Calculations on the B2 ruthenium monoaluminide (110) surface (Pm3̄m) (12.5 Å thick film) with DFT-LDA yield a work function of 4.99 eV.